Calculations on Au on Si's site in beta-Si3N4 [P63/m] (charge 0, spin 1/2, about C1 symmetry, nucleus: N with 3 Si at 1.78 to 1.81 Å, 3.15 Å from the atom with the most spin) with HSE06 (remark: the ground state is unsure) yield a nitrogen-14 hyperfine interaction tensor eigenvalue closest to zero of 2.55 MHz, a ¹⁴N principal hyperfine coupling constant (middle by magnitude) of 2.58 MHz, a largest-magnitude principal value of the ¹⁴N hyperfine tensor of 6.47 MHz and a core spin-polarisation contribution to the ¹⁴N Fermi contact term of -1.15 MHz. With HSE06, we obtain for a missing N atom (VN) in wurtzite AlN (charge +2, spin 1/2, about C3v symmetry, nucleus: N with 4 Al at 1.83 to 1.92 Å, 1.83 Å from the atom with the most spin, mean of 6 alike) a nitrogen-14 hyperfine interaction tensor eigenvalue closest to zero of 2.46 MHz, a ¹⁴N principal hyperfine coupling constant (middle by magnitude) of 2.48 MHz, a largest-magnitude principal value of the ¹⁴N hyperfine tensor of 5.46 MHz and a core spin-polarisation contribution to the ¹⁴N Fermi contact term of -0.84 MHz. Calculations on a Mg atom occupying a Ga lattice site (MgGa) in hexagonal GaN (charge 0, spin 1/2, about C1 symmetry, nucleus: N with 4 Ga at 1.94 to 1.96 Å, 3.13 Å from the atom with the most spin, mean of 2 alike) with HSE06 (remark: may not be the lowest state of this charge; the cell is far too small for this state) yield a nitrogen-14 hyperfine interaction tensor eigenvalue closest to zero of -1.01 MHz, a ¹⁴N principal hyperfine coupling constant (middle by magnitude) of -1.02 MHz, a largest-magnitude principal value of the ¹⁴N hyperfine tensor of 3.52 MHz and a core spin-polarisation contribution to the ¹⁴N Fermi contact term of -1.54 MHz.